Calculations on PtTe2 (platinum ditelluride) (space group Fd-3m) with DFT-PBEsol yield a lowest optical-branch frequency at the BZ center (negative for an imaginary mode) of 49.14 cm^-1.
Calculations on MnGa2S4 (space group I-4) (+3% biaxial strain in the (001) plane, other dimensions held) with SevenNet-0 (machine-learned potential) yield a lowest optical-branch frequency at the BZ center (negative for an imaginary mode) of 93.20 cm^-1.
Calculations on HgAg2Cl2Br2 (space group C2) (applied [001]–[010] shear of +3.38%) with DFT-r2SCAN yield a lowest optical-branch frequency at the BZ center (negative for an imaginary mode) of 15.61 cm^-1, a mean high-frequency relative permittivity of 3.893 and a directionally averaged long-wavelength refractive index of 1.973.
Calculations on LiLu2O3H (space group Immm) (on the lattice of LiLa2O3H) with MACE-MPA-0 (machine-learned potential) yield a lowest optical-branch frequency at the BZ center (negative for an imaginary mode) of -571.5 cm^-1.
With DFT-r2SCAN, we obtain for CrB-type YGe (-1.2% [100] uniaxial strain) a lowest optical-branch frequency at the BZ center (negative for an imaginary mode) of 109.7 cm^-1.
Calculations on Be2HgZnSe4 (space group Cm) (+3.6% shear strain between [100] and [010]) with DFT-r2SCAN yield a lowest optical-branch frequency at the BZ center (negative for an imaginary mode) of 28.73 cm^-1, a mean high-frequency relative permittivity of 6.860 and a directionally averaged long-wavelength refractive index of 2.619.
With DFT-HSE06, we obtain for PdV2 (space group P4/nmm) (under an applied pressure of 6 GPa) (remark: doubtful: the k-mesh, or the interpolation on it, may be too coarse) a lowest optical-branch frequency at the BZ center (negative for an imaginary mode) of 82.49 cm^-1.
Calculations on Cu2ScInO2Te2 (space group P4mm) with HSEsol yield a lowest optical-branch frequency at the BZ center (negative for an imaginary mode) of 21.14 cm^-1.